At the PET-OMat-S (machine-learned potential) level, Nb3WO8 in C2/m (-2.25% biaxial strain in the (001) plane) shows a strain energy of 8.266 meV/atom and a ⟨σ_∥⟩ (tension positive) of -4.754 GPa. According to PET-OMat-S (machine-learned potential), Ni3Ag3Sn2 in Pm (+2.4% biaxial strain in the (001) plane) has a strain energy of 7.566 meV/atom and a ⟨σ_∥⟩ (tension positive) of 2.902 GPa. At the PET-OMAD-S (machine-learned potential) level, ordered Ba0.5Ca0.5TiO3 in P4/mmm (+1% uniaxial strain along [001]) shows a strain energy of 0.967 meV/atom and a σ_uniaxial (tensile > 0) of 2.546 GPa. At the PBE level, Ag4AlVO6 in F222 (+3% uniaxial strain along [010], other dimensions held) shows a strain energy of 2.613 meV/atom and a σ_uniaxial (tensile > 0) of 2.519 GPa.